Calculated properties

Y2Zr3O9 in P1
functional: hybrid DFT (HSE06)
calculated band gap: 5.69 eV

Sr2BiSbO6 in R-3, no. 148
functional: hybrid DFT (HSE06)
calculated band gap: 3.34 eV

CsLiHgS2 in I-4m2, no. 119
functional: r2SCAN+rVV10
calculated band gap: 1.69 eV

Ca2MgN2 in Pbcn, no. 60
functional: DFT (r2SCAN)
calculated band gap: 1.98 eV

CsZnAs in Cmce, no. 64
functional: DD-RSH-CAM with spin-orbit coupling
calculated band gap: 1.67 eV

KMgP in P4/nmm, no. 129
functional: GW (G₀W₀@r2SCAN)
calculated band gap: 3.03 eV

LaAg2AlS4 in I-42m, no. 121
functional: hybrid DFT (HSE06)
calculated band gap: 1.25 eV

Tl3MoH5TeO9 in P1
functional: r2SCAN+rVV10
calculated band gap: 3.31 eV